## cadmium selenide (000-1)–barium interface
r²SCAN with HSE06 band edges results
remark: this method failed a lab check: a barrier's change between two contacts on one III–V crystal; this method failed a lab check: a barrier's change between two nitrides or other such compounds on Si or Ge
E_c − E_F at the interface: -0.775 eV
E_F − E_v at the interface: 2.19 eV

## Ta on In2AsP(110)
r²SCAN with HSE06 band edges results
remark: this method failed a lab check: a barrier's change between two contacts on one III–V crystal; this method failed a lab check: a barrier's change between two nitrides or other such compounds on Si or Ge
E_c − E_F at the interface: 0.128 eV
E_F − E_v at the interface: 0.622 eV

## iron platinum (100) (P4/mmm) on hafnium oxide (001) (P42/nmc)
r²SCAN+rVV10 with HSE06 band edges results
remark: this method failed a lab check: a barrier's change between two metals on one substrate
E_c − E_F at the interface: 1.61 eV
E_F − E_v at the interface: 4.70 eV

## ruthenium(0001) (P63/mmc) on boron phosphide (110) (F-43m)
r²SCAN+rVV10 with HSE06 band edges results
remark: this method failed a lab check: a barrier's change between two metals on one substrate
E_c − E_F at the interface: 1.19 eV
E_F − E_v at the interface: 0.758 eV

## beryllium telluride (001)–scandium interface
r²SCAN with HSE06 band edges results
remark: this method failed a lab check: a barrier's change between two contacts on one III–V crystal; this method failed a lab check: a barrier's change between two nitrides or other such compounds on Si or Ge
E_c − E_F at the interface: 0.478 eV
E_F − E_v at the interface: 1.93 eV

## NbPd3(001) (I4/mmm) on titanium dioxide (112) (I41/amd)
r²SCAN+rVV10 with HSE06 band edges results
remark: this method failed a lab check: a barrier's change between two metals on one substrate
E_c − E_F at the interface: 0.339 eV
E_F − E_v at the interface: 3.25 eV

## LaNi2(100) (Fd-3m) on argon(100) (Fm-3m)
r²SCAN+rVV10 with HSE06 band edges results
remark: this method failed a lab check: a barrier's change between two metals on one substrate
E_c − E_F at the interface: 1.30 eV
E_F − E_v at the interface: 9.11 eV

## P63/mmc Sr(0001) on Fm-3m SrO(100)
r²SCAN+rVV10 with HSE06 band edges results
remark: this method failed a lab check: a barrier's change between two metals on one substrate
E_c − E_F at the interface: 0.495 eV
E_F − E_v at the interface: 4.28 eV

## lanthanum(100) (Fm-3m) on alumina(11-23) (R-3c)
r²SCAN+rVV10 with HSE06 band edges results
remark: this method failed a lab check: a barrier's change between two metals on one substrate
E_c − E_F at the interface: 3.33 eV
E_F − E_v at the interface: 4.86 eV

## 1L-Sb2Te3 in contact with titanium(0001)
r²SCAN+rVV10 with HSE06 band edges results
remark: the sheet didn't stay whole; this method failed a lab check: a barrier's change between two contacts, against spectra
E_c − E_F at the interface: -0.132 eV
E_F − E_v at the interface: 0.866 eV

## molybdenum(111) (Im-3m) on boron nitride (0001) (P63/mmc), fit 2
r²SCAN+rVV10 with HSE06 band edges results
remark: this method failed a lab check: a barrier's change between two metals on one substrate
E_c − E_F at the interface: 1.71 eV
E_F − E_v at the interface: 3.81 eV

## amorphous Si0.8Sr0.2O1.8/gallium nitride interface
r²SCAN with hybrid band edges results
remark: a learned potential made the glass; this method failed a lab check: barrier for electrons
ΔE_c (Si0.8Sr0.2O1.8 relative to GaN): 3.20 eV